Computed values

r2SCAN+D3(BJ) predicts that HfSn4S4Se6 (P3m1) (+2% equibiaxial strain in (0001)) has a lattice constant a of 3.822 Å, a lattice constant c of 30.07 Å, a density of 5.479 g/cm³, a mean distance to the nearest neighbour of 2.659 Å, a shortest distance from Se to its first shell of neighbours of 2.693 Å and a longest distance from Se to its first shell of neighbours of 2.711 Å.

HSE gives SrMg2Ti2O7 (Cm) a lattice constant a of 5.668 Å, a lattice constant b of 16.53 Å, a lattice constant c of 3.948 Å, a density of 4.305 g/cm³ and a mean distance to the nearest neighbour of 1.970 Å.